HSE06+D3(BJ) gives Hf₂Sn₂Se₅S₃ (space group Cm, No. 8) an enthalpy of formation of -1.09 eV/atom.